DFT results

[DFT (r2SCAN)] Mg2Ti3O8 (#2), (001) surface: surface energy per unit area = 0.92 J/m2
[r2SCAN+rVV10] ThBiSb (#62): heat of formation = -0.81 eV atom⁻¹